Relaxed structures from a DFT study of the reaction H2* + Cl* → HCl* + H* on Si-terminated TaSi2(10-12) precovered with 9.2 Cl per nm²

They can include metastable forms and reference structures, such as a clean host or a free molecule. Learned potentials proposed many of the starting structures, and made any amorphous part.

A slab (Cl14Si60Ta27), relaxed in rev-vdW-DF2 with the first 45 atoms held:
101
Lattice="14.3049 0 0 -4.6427 10.6756 0 0 0 25" pbc="T T F"
Si 10.787 1.638 6
Si 6.519 2.264 6.038
Si -0.298 5.197 6
Si 9.74 5.822 6.038
Si 2.923 8.755 6
Si -1.344 9.381 6.038
Si 13.721 0.529 6.488
Si 2.636 4.087 6.488
Si 5.857 7.646 6.488
Ta 8.317 0.564 6.88
Si 4.068 1.101 6.86
Ta 11.538 4.123 6.88
Si 7.289 4.66 6.86
Ta 0.454 7.681 6.88
Si 10.509 8.218 6.86
Ta 0.257 3.004 7.31
Ta 3.478 6.563 7.31
Ta 6.698 10.121 7.31
Ta 1.67 0.107 7.74
Ta 4.891 3.665 7.74
Ta 8.112 7.224 7.74
Si 9.069 3.049 7.759
Si -2.015 6.607 7.759
Si 1.205 10.166 7.759
Si 12.182 1.921 8.132
Si 1.098 5.48 8.132
Si 4.319 9.038 8.132
Si 6.761 2.045 8.581
Si 2.493 2.671 8.62
Si 9.981 5.604 8.581
Si 5.714 6.229 8.62
Si -1.103 9.162 8.581
Si 8.935 9.788 8.62
Si 9.695 0.936 9.069
Si -1.389 4.494 9.069
Si 1.831 8.053 9.069
Si 0.042 1.508 9.442
Si 3.263 5.067 9.442
Si 6.483 8.625 9.442
Ta 4.291 0.971 9.461
Ta 7.512 4.53 9.461
Ta 10.733 8.088 9.461
Ta 10.536 3.411 9.891
Ta -0.548 6.97 9.891
Ta 2.672 10.528 9.891
Ta 11.942 0.515 10.303
Si 5.053 3.438 10.305
Ta 0.854 4.066 10.296
Si 8.265 7.022 10.312
Ta 4.089 7.611 10.321
Si -2.781 10.572 10.338
Si 8.183 2.309 10.686
Si 11.35 5.879 10.681
Si 0.311 9.435 10.688
Si 2.705 2.437 11.119
Si 4.9 10.208 11.147
Si 1.701 6.648 11.207
Si 9.149 9.596 11.235
Si 12.802 3.068 11.333
Si 5.887 5.986 11.264
Si 5.712 1.339 11.696
Si 8.893 4.933 11.693
Si -2.219 8.504 11.768
Ta 6.731 8.56 11.935
Ta 0.363 1.414 12.024
Ta 3.488 4.892 11.985
Si -0.855 5.464 12.033
Si 10.347 1.996 12.146
Si 2.461 9.048 12.175
Ta 6.545 3.755 12.397
Ta 9.743 7.364 12.388
Ta 3.39 0.222 12.454
Ta 7.99 0.867 12.825
Ta 0.062 7.986 12.796
Si 11.921 0.37 12.943
Ta 11.106 4.479 12.853
Si 4.444 7.855 12.883
Si 4.158 2.662 13.188
Si 1.159 5.283 13.156
Si 7.373 6.35 13.25
Si -3.677 9.941 13.26
Si 8.762 3.258 13.613
Si -2.251 6.771 13.639
Si 1.771 3.028 13.671
Si 1.064 10.305 13.695
Si 5.245 9.933 13.811
Si 13.44 1.601 14.246
Cl 4.05 6.165 14.186
Cl 9.42 8.636 14.623
Cl 5.566 3.243 14.807
Cl 12.614 3.56 14.8
Cl -2.093 10.25 14.841
Cl 1.019 6.866 14.861
Cl 9.718 4.576 15.068
Cl 8.403 1.671 15.257
Cl 7.072 6.405 15.335
Cl -2.181 6.955 15.739
Cl 1.939 3.135 15.786
Cl 5.553 9.541 15.844
Cl 1.16 10.244 15.793
Cl 13.62 0.864 16.169
